Simulation summary

At the optB86b-vdW level, 1T-vanadium disulfide (P-3m1, trigonal) (applied [11-20]–[0001] shear of +1.12%) shows a computed band gap of 0.00 eV.

According to GFN1-xTB (tight binding), C (R-3m) (+3.6% shear strain between [1-100] and [0001]) has a computed band gap of 0.00 eV. Experiment gives unstrained C (diamond) a band gap of 5.5 eV (indirect, CVD diamond, EELS).

At the HSE06 hybrid DFT level, Al2TiSi (I-4m2, tetragonal) shows a computed band gap of 0.00 eV.

According to HSE06 hybrid DFT, Pd2YZn (P4/mmm, tetragonal) has a computed band gap of 0.00 eV.

At the r²SCAN+SOC level, AlBNSb (Pmm2, orthorhombic) shows a computed band gap of 0.00 eV.

According to HISS, Fe2Ni3Co (P2/m, monoclinic) (remark: doubtful: it relaxed to a cell whose proportions differ from the given one's by over 8%) has a computed band gap of 0.00 eV.

According to HSE06 hybrid DFT, two-layer pseudowollastonite (CaSiO3) (C2/c) has a computed band gap of 6.47 eV.

At the DFT-LDA level, Al2GaIn5O12 (P1, triclinic) shows a computed band gap of 1.81 eV.